Calculated properties

SCAN predicts that a neutral Si vacancy in Ni2MnSi in Fm-3m (32-atom cell) has a density of states within about 0.4 eV of the Fermi level of 0.565 states/eV per atom, a spin polarisation near the Fermi level of -26.46 % and a largest spin moment on one atom of 3.663 μB.